Relaxed structures from a DFT study of Ge on Si's site at the perfect screw dislocation in Si (Fd-3m)

They can include metastable forms and reference structures, such as a clean host or a free molecule. Learned potentials proposed many of the starting structures, and made any amorphous part.

The defect in the dipole's cell (GeSi575), relaxed in r2SCAN:
576
Lattice="20.3435 -18.8596 1.9249 19.8426 18.8596 -1.9245 0 0 15.3992" pbc="T T T"
Si 28.89 9.815 -0.955
Si 13.284 8.965 -0.689
Si 26.656 9.075 -0.732
Si 13.279 6.61 -0.625
Si 15.504 9.772 -0.551
Si 24.412 13.01 -0.573
Si 17.763 5.877 -0.459
Si 24.438 5.927 -0.53
Si 19.973 9.04 -0.491
Si 22.195 9.845 -0.533
Si 15.504 12.13 -0.519
Si 22.188 12.204 -0.483
Si 19.981 6.683 -0.448
Si 17.722 12.933 -0.443
Si 17.791 3.522 -0.319
Si 17.701 15.288 -0.313
Si 19.912 16.105 -0.291
Si 13.57 -0.453 0.049
Si 15.735 0.364 -0.028
Si 39.062 0.386 0.009
Si 19.851 18.457 -0.045
Si 5.596 0.441 0.08
Si 28.758 0.557 0.308
Si 24.645 -3.504 0.397
Si 13.504 -2.812 0.359
Si 5.486 2.785 0.358
Si 34.529 3.475 0.389
Si 26.866 -2.695 0.539
Si 32.311 2.656 0.514
Si 11.319 -3.702 0.643
Si 7.718 3.509 0.608
Si 11.307 -6.021 0.718
Si 7.71 5.883 0.703
Si 29.143 -6.673 0.839
Si 30.014 6.671 0.847
Si 30.022 9.03 0.921
Si 9.055 -6.686 1.044
Si 9.926 9.015 0.971
Si 9.925 6.652 1.05
Si 31.36 -5.907 1.187
Si 27.761 6.011 1.175
Si 12.162 9.758 1.193
Si 25.546 9.85 1.241
Si 31.352 -3.534 1.283
Si 27.747 3.693 1.252
Si 14.409 5.844 1.347
Si 25.545 12.215 1.302
Si 6.763 -2.664 1.379
Si 12.204 2.678 1.35
Si 16.632 6.645 1.44
Si 23.323 6.708 1.406
Si 16.626 9.002 1.391
Si 23.318 9.065 1.374
Si 18.846 9.806 1.433
Si 14.38 12.911 1.394
Si 4.544 -3.487 1.501
Si 33.583 -2.804 1.53
Si 25.564 2.796 1.532
Si 14.425 3.486 1.493
Si 21.104 5.904 1.483
Si 18.838 12.162 1.476
Si 21.056 12.968 1.466
Si 10.286 -0.55 1.602
Si 18.915 2.736 1.639
Si 21.127 3.548 1.617
Si 21.028 15.322 1.606
Si 33.482 -0.459 1.814
Si 25.493 0.436 1.844
Si 23.33 -0.381 1.92
Si 2.198 0.417 1.907
Si 12.405 0.354 1.883
Si 18.988 0.385 1.904
Si 35.704 0.359 1.912
Si 16.782 -0.432 1.954
Si 6.676 -0.339 2.027
Si 19.158 -16.122 2.18
Si 21.369 -15.306 2.201
Si 21.278 -3.54 2.209
Si 16.832 -2.784 2.186
Si 21.348 -12.95 2.332
Si 19.088 -6.7 2.338
Si 21.306 -5.894 2.349
Si 14.62 -3.589 2.29
Si 23.488 -2.723 2.256
Si 35.657 2.703 2.265
Si 4.361 3.575 2.284
Si 16.883 -12.218 2.372
Si 23.566 -12.148 2.408
Si 16.876 -9.861 2.423
Si 23.566 -9.79 2.44
Si 19.097 -9.056 2.381
Si 14.632 -5.944 2.42
Si 14.66 -13.023 2.463
Si 25.79 -6.628 2.514
Si 10.154 -2.774 2.511
Si 12.414 -9.09 2.622
Si 25.785 -8.983 2.578
Si 12.417 -6.742 2.63
Si 28.039 -3.495 2.584
Si 31.154 3.484 2.559
Si 28.027 -5.864 2.702
Si 8.813 2.867 2.655
Si 31.152 5.848 2.697
Si 28.796 0.567 2.819
Si 8.711 0.561 2.931
Si 28.892 9.829 2.901
Si 7.934 -5.867 3.036
Si 11.059 5.849 3.043
Si 32.51 -6.752 3.11
Si 28.905 2.873 3.09
Si 26.661 9.077 3.147
Si 7.946 -3.498 3.154
Si 30.247 -2.772 3.226
Si 11.061 3.482 3.183
Si 13.284 6.633 3.231
Si 26.66 6.721 3.16
Si 13.278 8.995 3.167
Si 24.438 5.933 3.33
Si 15.504 9.78 3.3
Si 22.192 9.838 3.314
Si 15.498 12.136 3.331
Si 24.409 12.999 3.266
Si 34.712 -3.592 3.448
Si 17.757 5.869 3.388
Si 19.976 6.677 3.398
Si 19.97 9.033 3.356
Si 22.187 12.196 3.364
Si 17.717 12.94 3.409
Si 3.395 -2.718 3.483
Si 15.564 2.698 3.475
Si 17.78 3.513 3.526
Si 24.454 3.579 3.456
Si 17.694 15.296 3.541
Si 36.925 -2.786 3.552
Si 22.244 2.768 3.564
Si 19.905 16.108 3.564
Si 26.763 -0.339 3.716
Si 3.242 -0.378 3.821
Si 36.878 -0.432 3.785
Si 15.606 0.356 3.829
Si 22.287 0.418 3.833
Si 39.084 0.385 3.835
Si 19.834 18.458 3.83
Si 13.381 -0.46 3.931
Si 20.099 -0.402 3.859
Si 5.407 0.436 3.899
Si 32.499 0.356 3.857
Si 22.495 -16.093 4.1
Si 18.032 -15.345 4.139
Si 17.951 -3.57 4.126
Si 20.162 -2.754 4.105
Si 30.379 -0.548 4.135
Si 24.636 -3.487 4.243
Si 13.49 -2.804 4.208
Si 5.473 2.795 4.209
Si 18.007 -12.988 4.276
Si 24.688 -12.931 4.335
Si 20.228 -12.18 4.267
Si 20.221 -9.822 4.308
Si 15.755 -6.727 4.332
Si 22.438 -6.658 4.299
Si 17.973 -5.924 4.257
Si 34.52 3.487 4.251
Si 13.539 -12.242 4.435
Si 15.757 -9.083 4.364
Si 22.443 -9.017 4.35
Si 24.66 -5.85 4.394
Si 26.855 -2.666 4.361
Si 32.298 2.68 4.391
Si 26.911 -12.15 4.506
Si 13.539 -9.889 4.501
Si 26.911 -9.795 4.519
Si 11.258 -3.526 4.458
Si 7.658 3.685 4.494
Si 11.266 -5.901 4.554
Si 7.67 6.004 4.569
Si 29.147 -6.685 4.693
Si 30.019 6.653 4.689
Si 29.14 -9.044 4.766
Si 9.93 9.025 4.822
Si 30.019 9.016 4.765
Si 9.05 -6.667 4.902
Si 9.922 6.667 4.895
Si 31.4 -6.022 5.018
Si 27.802 5.889 5.037
Si 31.412 -3.703 5.092
Si 27.809 3.515 5.134
Si 12.159 9.775 5.068
Si 25.53 9.875 5.09
Si 6.773 -2.696 5.199
Si 12.214 2.648 5.228
Si 14.41 5.831 5.194
Si 16.627 9 5.239
Si 23.312 9.068 5.226
Si 25.53 12.228 5.156
Si 4.551 -3.503 5.338
Si 14.434 3.468 5.346
Si 21.096 5.908 5.333
Si 16.632 6.641 5.29
Si 23.314 6.711 5.258
Si 18.849 9.805 5.281
Si 18.843 12.163 5.322
Si 14.383 12.913 5.253
Si 21.063 12.971 5.313
Si 33.597 -2.812 5.378
Si 25.578 2.788 5.382
Si 8.691 0.531 5.452
Si 18.906 2.737 5.485
Si 21.117 3.553 5.464
Si 21.039 15.328 5.451
Si 33.663 -0.453 5.69
Si 6.572 -0.372 5.732
Si 18.967 0.385 5.731
Si 25.684 0.443 5.66
Si 16.778 -0.435 5.758
Si 23.46 -0.373 5.76
Si 2.197 0.415 5.806
Si 35.829 0.361 5.767
Si 12.301 0.323 5.877
Si 19.166 -16.125 6.025
Si 21.378 -15.314 6.047
Si 16.825 -2.785 6.026
Si 14.614 -3.595 6.135
Si 21.289 -3.53 6.063
Si 23.505 -2.715 6.114
Si 35.676 2.701 6.106
Si 4.358 3.574 6.14
Si 21.354 -12.958 6.18
Si 16.883 -12.212 6.225
Si 19.099 -9.051 6.233
Si 19.093 -6.694 6.191
Si 21.313 -5.886 6.201
Si 14.661 -13.015 6.324
Si 23.573 -12.155 6.257
Si 16.878 -9.855 6.275
Si 23.566 -9.798 6.289
Si 14.631 -5.949 6.26
Si 12.407 -9.09 6.444
Si 25.792 -9.016 6.421
Si 12.408 -6.732 6.432
Si 25.786 -6.653 6.357
Si 28.008 -3.501 6.405
Si 8.822 2.754 6.361
Si 31.123 3.482 6.435
Si 28.011 -5.868 6.545
Si 10.164 -2.883 6.504
Si 31.135 5.851 6.554
Si 30.36 -0.579 6.657
Si 28.89 9.815 6.745
Si 10.267 -0.578 6.781
Si 7.918 -5.862 6.894
Si 30.256 -2.886 6.932
Si 11.042 5.845 6.886
Si 32.504 -6.73 7.005
Si 7.916 -3.497 7.033
Si 11.03 3.477 7.005
Si 26.652 6.728 6.961
Si 13.285 8.964 7.01
Si 26.655 9.076 6.968
Si 28.914 2.76 7.077
Si 13.28 6.609 7.074
Si 15.504 9.772 7.149
Si 24.411 13.01 7.127
Si 17.763 5.877 7.24
Si 24.437 5.928 7.17
Si 19.973 9.04 7.209
Si 22.194 9.845 7.167
Si 15.504 12.13 7.181
Si 22.188 12.204 7.217
Si 34.71 -3.593 7.303
Si 3.414 -2.72 7.325
Si 15.581 2.706 7.334
Si 24.45 3.573 7.3
Si 19.981 6.684 7.252
Si 17.722 12.933 7.256
Si 36.92 -2.784 7.413
Si 22.238 2.767 7.404
Si 17.791 3.523 7.381
Si 17.701 15.288 7.387
Si 19.912 16.105 7.409
Si 32.394 0.322 7.561
Si 22.286 0.414 7.636
Si 13.57 -0.453 7.749
Si 3.373 -0.376 7.679
Si 20.08 -0.403 7.685
Si 26.661 -0.372 7.704
Si 36.875 -0.434 7.68
Si 15.734 0.364 7.672
Si 39.064 0.386 7.708
Si 19.853 18.456 7.654
Si 5.597 0.441 7.78
Si 22.49 -16.091 7.961
Si 18.042 -15.339 7.983
Si 17.943 -3.565 7.973
Si 20.154 -2.753 7.95
Si 28.78 0.535 7.977
Si 18.014 -12.985 8.123
Si 20.232 -12.179 8.112
Si 22.437 -6.663 8.148
Si 17.965 -5.921 8.106
Si 24.644 -3.505 8.095
Si 13.504 -2.812 8.059
Si 5.487 2.785 8.057
Si 34.526 3.47 8.088
Si 24.69 -12.93 8.194
Si 20.223 -9.824 8.156
Si 15.752 -9.082 8.215
Si 22.444 -9.02 8.198
Si 15.746 -6.725 8.183
Si 24.66 -5.863 8.241
Si 26.865 -2.696 8.237
Si 32.307 2.648 8.211
Si 13.525 -12.23 8.288
Si 13.524 -9.866 8.349
Si 11.319 -3.702 8.343
Si 7.718 3.509 8.307
Si 26.905 -12.129 8.404
Si 26.908 -9.779 8.396
Si 11.307 -6.021 8.418
Si 7.711 5.883 8.402
Si 29.144 -6.672 8.538
Si 30.015 6.67 8.546
Si 29.144 -9.036 8.617
Si 30.022 9.029 8.621
Si 9.055 -6.686 8.744
Si 9.926 6.652 8.749
Si 9.926 9.016 8.67
Si 31.361 -5.906 8.882
Si 27.751 3.686 8.947
Si 27.763 6.005 8.872
Si 12.162 9.757 8.89
Si 25.546 9.851 8.941
Si 31.355 -3.533 8.975
Si 12.204 2.678 9.05
Si 14.409 5.845 9.047
Si 25.545 12.215 9.002
Si 6.763 -2.664 9.078
Si 16.632 6.645 9.14
Si 23.323 6.708 9.106
Si 16.626 9.002 9.09
Si 23.318 9.066 9.074
Si 18.846 9.807 9.133
Si 14.38 12.912 9.094
Si 4.544 -3.486 9.201
Si 33.585 -2.804 9.229
Si 25.566 2.795 9.23
Si 14.425 3.486 9.193
Si 21.104 5.904 9.183
Si 18.838 12.162 9.176
Si 21.056 12.968 9.166
Si 10.286 -0.55 9.302
Si 18.915 2.736 9.339
Si 21.127 3.548 9.317
Si 21.028 15.322 9.305
Si 33.481 -0.458 9.505
Si 25.5 0.435 9.541
Si 23.335 -0.381 9.618
Si 2.199 0.416 9.606
Si 12.405 0.354 9.583
Si 18.988 0.386 9.605
Si 35.704 0.359 9.606
Si 16.782 -0.431 9.655
Si 6.676 -0.339 9.727
Si 19.158 -16.122 9.879
Si 21.369 -15.306 9.901
Si 21.278 -3.54 9.908
Si 16.832 -2.784 9.886
Si 21.348 -12.951 10.032
Si 19.088 -6.701 10.037
Si 21.306 -5.894 10.048
Si 14.62 -3.589 9.99
Si 23.489 -2.724 9.955
Si 35.656 2.703 9.964
Si 4.362 3.575 9.984
Si 16.881 -12.221 10.072
Si 23.566 -12.148 10.107
Si 16.875 -9.862 10.123
Si 23.566 -9.79 10.139
Si 19.097 -9.057 10.08
Si 14.632 -5.944 10.119
Si 14.658 -13.026 10.163
Si 25.79 -6.629 10.213
Si 10.154 -2.773 10.211
Si 12.414 -9.091 10.322
Si 25.785 -8.984 10.277
Si 12.417 -6.742 10.329
Si 28.039 -3.498 10.281
Si 31.154 3.481 10.256
Si 28.027 -5.865 10.401
Si 8.813 2.868 10.354
Si 31.152 5.846 10.395
Si 28.799 0.562 10.494
Si 8.71 0.562 10.631
Si 28.893 9.828 10.601
Si 7.934 -5.867 10.736
Si 11.059 5.849 10.743
Si 32.51 -6.752 10.806
Si 28.906 2.866 10.785
Si 26.662 9.074 10.845
Si 7.946 -3.498 10.854
Si 30.25 -2.779 10.917
Si 11.061 3.483 10.883
Si 13.284 6.634 10.931
Si 26.661 6.717 10.858
Si 13.278 8.997 10.867
Si 24.438 5.932 11.029
Si 15.504 9.781 10.999
Si 22.192 9.838 11.014
Si 15.497 12.137 11.031
Si 24.408 12.999 10.965
Si 34.711 -3.591 11.149
Si 17.757 5.869 11.088
Si 19.976 6.677 11.098
Si 19.97 9.034 11.056
Si 22.187 12.196 11.064
Si 17.716 12.941 11.108
Si 3.394 -2.718 11.183
Si 15.564 2.698 11.174
Si 17.78 3.513 11.226
Si 24.455 3.578 11.155
Si 17.693 15.297 11.241
Si 36.924 -2.786 11.252
Si 22.245 2.768 11.263
Si 19.905 16.108 11.264
Si 26.771 -0.342 11.412
Si 3.242 -0.378 11.521
Si 36.878 -0.432 11.481
Si 15.606 0.356 11.529
Si 22.291 0.417 11.531
Si 32.506 0.358 11.55
Si 39.084 0.384 11.533
Si 19.832 18.458 11.529
Si 13.38 -0.46 11.63
Si 20.101 -0.402 11.558
Si 5.407 0.436 11.599
Si 22.495 -16.094 11.8
Si 18.031 -15.345 11.838
Si 17.952 -3.57 11.826
Si 20.163 -2.754 11.804
Si 30.389 -0.552 11.791
Si 24.637 -3.488 11.942
Si 13.49 -2.804 11.908
Si 5.473 2.795 11.909
Si 18.007 -12.989 11.976
Si 24.688 -12.931 12.034
Si 20.227 -12.18 11.966
Si 20.221 -9.823 12.007
Si 22.443 -9.018 12.05
Si 15.755 -6.727 12.032
Si 22.438 -6.659 11.998
Si 17.973 -5.924 11.956
Si 34.519 3.487 11.951
Si 13.539 -12.243 12.134
Si 15.757 -9.084 12.064
Si 24.66 -5.851 12.094
Si 26.857 -2.669 12.06
Si 32.297 2.68 12.09
Si 26.911 -12.15 12.206
Si 13.539 -9.889 12.2
Si 26.911 -9.796 12.218
Si 11.258 -3.526 12.157
Si 7.658 3.685 12.194
Si 11.266 -5.901 12.254
Si 7.67 6.004 12.269
Si 29.147 -6.686 12.392
Si 30.019 6.651 12.388
Si 29.14 -9.044 12.465
Si 9.93 9.025 12.522
Si 30.02 9.015 12.464
Si 9.05 -6.668 12.602
Si 9.922 6.667 12.595
Si 31.401 -6.026 12.715
Si 27.803 5.885 12.735
Si 31.413 -3.708 12.788
Si 27.81 3.511 12.832
Si 12.159 9.776 12.768
Si 25.531 9.873 12.789
Si 6.772 -2.696 12.899
Si 12.214 2.648 12.927
Si 14.409 5.832 12.894
Si 16.626 9 12.938
Si 23.312 9.067 12.925
Si 25.531 12.227 12.855
Si 4.551 -3.503 13.038
Si 14.433 3.469 13.046
Si 21.096 5.907 13.032
Si 16.631 6.641 12.99
Si 23.314 6.71 12.957
Si 18.849 9.805 12.981
Si 18.843 12.163 13.022
Si 14.382 12.913 12.953
Si 21.063 12.972 13.013
Si 33.596 -2.81 13.079
Si 25.579 2.787 13.081
Si 8.691 0.532 13.152
Si 18.907 2.737 13.184
Si 21.118 3.552 13.163
Si 21.039 15.328 13.15
Si 33.668 -0.45 13.387
Si 6.572 -0.372 13.432
Si 18.968 0.385 13.43
Si 25.689 0.443 13.357
Si 16.778 -0.435 13.457
Si 23.464 -0.373 13.459
Si 2.196 0.415 13.505
Si 35.833 0.362 13.463
Si 12.301 0.323 13.576
Si 19.166 -16.125 13.724
Si 21.377 -15.315 13.746
Si 16.825 -2.785 13.726
Si 14.615 -3.595 13.834
Si 21.29 -3.53 13.763
Si 23.506 -2.715 13.813
Si 35.677 2.702 13.805
Si 4.358 3.574 13.84
Si 21.353 -12.959 13.88
Si 16.883 -12.212 13.925
Si 19.099 -9.051 13.933
Si 19.093 -6.694 13.891
Si 21.313 -5.886 13.9
Si 14.661 -13.015 14.024
Si 23.572 -12.156 13.957
Si 16.878 -9.855 13.975
Si 23.564 -9.8 13.988
Si 14.631 -5.949 13.96
Si 12.407 -9.09 14.144
Si 25.79 -9.019 14.121
Si 12.408 -6.733 14.131
Si 25.783 -6.658 14.057
Si 28.002 -3.512 14.107
Si 8.822 2.754 14.061
Si 31.123 3.481 14.137
Si 28.006 -5.876 14.245
Si 10.164 -2.883 14.204
Si 31.135 5.85 14.255
Ge 30.351 -0.579 14.353
Si 10.267 -0.578 14.48
Si 7.918 -5.862 14.594
Si 30.251 -2.924 14.633
Si 11.042 5.845 14.586
Si 32.503 -6.728 14.705
Si 7.916 -3.497 14.733
Si 11.03 3.478 14.704
Si 26.652 6.727 14.66
Si 28.911 2.768 14.784
Si 34.708 -3.592 15.003
Si 3.414 -2.72 15.025
Si 15.581 2.706 15.033
Si 24.45 3.572 15
Si 36.919 -2.783 15.113
Si 22.238 2.767 15.103
Si 32.424 0.337 15.268
Si 22.287 0.414 15.334
Si 3.372 -0.376 15.379
Si 20.081 -0.403 15.384
Si 26.656 -0.37 15.409
Si 36.873 -0.433 15.38
Si 20.154 -2.753 15.649
Si 22.489 -16.091 15.661
Si 18.043 -15.338 15.683
Si 17.943 -3.565 15.672
Si 18.014 -12.984 15.823
Si 20.232 -12.179 15.812
Si 22.437 -6.663 15.848
Si 17.966 -5.921 15.805
Si 24.689 -12.93 15.894
Si 20.223 -9.823 15.855
Si 15.752 -9.082 15.915
Si 22.444 -9.019 15.898
Si 15.746 -6.725 15.883
Si 24.66 -5.863 15.941
Si 13.525 -12.23 15.988
Si 13.524 -9.866 16.048
Si 26.905 -12.13 16.104
Si 26.908 -9.78 16.096
Si 29.144 -9.036 16.318
